Calculations on Ag2YBiS4 [R-3m] with PBE yield a density of 6.04 g/cm³, an energy above competing phases of 35 meV/atom and a cohesive energy of 3.77 eV/atom.